Computed values

Calculations on Pt/Rh(111) under −2% strain at 250 °C and 10000 Pa with VASP (RPBE) (remark: counted from water less hydrogen) yield a ΔE_O of 2.11 eV.